Computed values

[rev-vdW-DF2] Mo(CH3C(CH2)(CH3)N)((CH3)3CN) adsorbed on Mo/Si-terminated tetragonal MoSi2(110): shortest adsorbate-to-substrate Mo–Si bond distance = 2.37 Å, d_min(Mo_ads-Mo_surf) = 2.80 Å, shortest adsorbate-to-substrate C–Si bond distance = 1.95 Å, shortest adsorbate-to-substrate N–Mo bond distance = 2.01 Å, length of the longest C-C bond within the adsorbed species = 1.56 Å, longest molybdenum-nitrogen bond length in the adsorbate = 2.00 Å
[optB86b-vdW] van der Waals heterostructure of monolayer ZrSe2 on polar monolayer In2S3 (α-In2Se3 structure), 1×1/1×1 stack, matching strain applied to the polar layer, its polarization P switched away → toward ZrSe2 (remark: not checked against measurements; rough, as the gap is nearly or fully closed; sensitive to the choice of valence shells): total-energy change per area, ΔE_tot/A = 0.79 meV/Å²
[rev-vdW-DF2] bilayer of α-In2Se3-type In2S3 (fourfold side up) on α-In2Se3-type In2S3 (fourfold side down) sliding from AbBcA BaCcB to AbBcA CbAaC stacking, with -2% biaxial strain applied, stacking notation starts at the bottom, capitals mark anions (remark: not checked against measurements; a layer's own planes slip at some shifts, so it may keep its form only by symmetry): shear domain wall energy (Frenkel-Kontorova model) = 0.674 eV/nm, EDW (tensile wall, FK model) = 1.253 eV/nm, tensile domain wall thickness in the FK model = 6.49 nm
[DFT-r2SCAN] wurtzite AlN (P63mc), S on N's site next to Sc on Al's site, in its lowest form at each charge (remark: not checked against measurements): P_min (q = +1, EF at VBM), lowest principal value of the elastic dipole tensor Pij (P > 0 for expansion) = 23.9 eV, P2 (principal elastic dipole components ordered P1 ≤ P2 ≤ P3, positive = expansive), q = +1, EF = E_VBM = 25.3 eV, largest eigenvalue of the defect force-dipole tensor at charge +1, with the Fermi level at the valence band edge (positive when the defect expands the lattice) = 25.3 eV